C6H14Fe2N4O4S2 [P-1, triclinic] | r2SCAN+rVV10 | heat of formation: -0.23 eV/atom
Gd3InO [Pm-3m, cubic] | r2SCAN | heat of formation: -1.53 eV/atom
W3MoSe2Te6 [P3m1, trigonal] | rev-vdW-DF2 | heat of formation: -0.21 eV/atom
Co3BSn [Pm-3m, cubic] | PBEsol | heat of formation: -0.19 eV/atom